compound  space group  functional  result
InScN2  P-4m2, no. 115  PBEsol  ΘD (elastic) 394.5 K
HfSnO3  Pm-3m, no. 221  PBEsol  compression modulus 177 GPa